DFT results

r²SCAN+rVV10, from the optical spectrum gives Lu2SbO2 [I4/mmm, tetragonal] a ħω_p (Drude) of 5.07 eV.
r²SCAN, from the optical spectrum gives LiMg2Pd3Sb3 [Imm2] a ħω_p (Drude) of 6.22 eV.